First-principles data

According to optB88-vdW, a (11-20)-oriented surface of PbSnSe2 in #166 (slab thickness = 4.3 Å) (remark: doubtful: it includes the strain energy of another functional's geometry) has a surface formation energy of 0.3 J m⁻².
According to AM05, a (110)-oriented surface of Nb3Ni2 in #139 (slab thickness = 6.8 Å) (remark: doubtful: it includes the strain energy of another functional's geometry) has a surface formation energy of 2.5 J m⁻².